Computed values

Compound; Symmetry; System; Functional; Remark; Result
β-Si3N4; P63/m, #176; Hf–Hf complex (Hf_Si–Hf_Si), charge -2, atom: Hf with 5 N at 1.99 to 2.90 Å, part of the defect; PBEsol ΔSCF on r²SCAN geometries; "such values missed their lab check, which had only other elements; the frozen core may make Hf's shifts 10 to 20% too large"; Hf 4f core-level binding energy shift relative to substitutional Hf on the Si site in charge state 0 -1.95 eV
amorphous HfO2 on single-layer WSe2; -; "Hf atom (bonded to 6 O at 1.97 to 2.29 Å; 3.3 Å from the defect's centre; 3.2 Å into the amorphous HfO2 from the interface) at an O vacancy with added F (charge +1; 0.5 Å into the amorphous HfO2 from the interface) in a stack"; r²SCAN ΔSCF on HSE06+D3(BJ) geometries; "atoms' shifts narrowly missed their lab check; one small model of the interface; includes a wider rearrangement of the stack; atoms move off their sites; the frozen core made Hf's shifts 21% too large in test molecules"; Hf 4f BE shift vs. the same atom without the defect 0.05 eV